{"compound": "a bilayer of WSSe (S-W-Se from the bottom) on WSSe (Se-W-S from the bottom) midway between AbA BcB and AbA CaC stacking", "system": "at +2% biaxial strain, sites lettered from the bottom, anions in capitals", "method": "rev-vdW-DF2", "remark": "not checked against measurements; sensitive to the choice of valence shells", "ΔE_tot w.r.t. AbA BcB stacking [meV per unit cell]": 17.96, "spacing of the atomic planes bounding the van der Waals gap [Å]": 3.098}
{"compound": "bilayer of MoSSe (S-Mo-Se from the bottom) on MoSSe (Se-Mo-S from the bottom) with its upper layer shifted 5/12 of the cell's long diagonal from AbA AbA stacking", "system": "at +2% biaxial strain, sites lettered from the bottom, anions in capitals, AbA BcB is at 1/3", "method": "r2SCAN+rVV10", "remark": "not checked against measurements", "ΔE_tot w.r.t. AbA BcB stacking [meV per unit cell]": 9.70, "spacing of the atomic planes bounding the van der Waals gap [Å]": 3.098, "ΔV (top vacuum − bottom vacuum) [mV]": -45.6}